Calculated properties

The 189Os Mössbauer spectrum of Rb6OsF12 (rubidium osmium fluoride) in R-3 was studied in r²SCAN, where its e²qQ for Os equals 1.05 mm/s, its electric field gradient (EFG) Vzz at osmium nuclei equals 1.47 ×10²¹ V/m² and its EFG asymmetry parameter η at the Os site equals 0.00.